Calculated properties

Crystal, Space group, Method, Remark, Density of states within about 0.4 eV of the Fermi level [states/eV per atom]
Fe6CoNi5, P4/mmm, WC, "doubtful: the average over energy may be far from the value at the Fermi level itself, and can even change the other way", 0.831
Ga3N2Sb, P3m1, TPSS, doubtful, 0.201